DFT results

Formula, System, Method, Remark, Arithmetic mean of the H-Zn ICOHP over added H atoms bonded to 2 Zn [eV], "ICOBI bond index of the H–Zn bonds, averaged over added H with Zn coordination number 2"
"initially bare wurtzite ZnO(10-10), after adsorbing 11.9 H per nm²", 1.34 nm² cell, r2SCAN+rVV10, "a rebuilt layer, which a real surface needn't reach; from a provisional projection", -1.76, 0.26